DFT results

crystal, space group, system, method, order–disorder temperature TOD from a cluster expansion (CE) of ML-potential energies [K], T for full site disorder (MLIP-based CE) [K], proportion of antisites at 1000 K predicted by a cluster expansion of machine learning interatomic potential energies [%], ordering energy ΔE_ord (CE trained on ML potential energies) [meV atom⁻¹]
FeCo3Si8, Pm-3m, pair: Co Fe, "PET-OMATPES, in a cluster expansion on structures that the potential relaxed and DFT didn't", 60, 60, 75, 2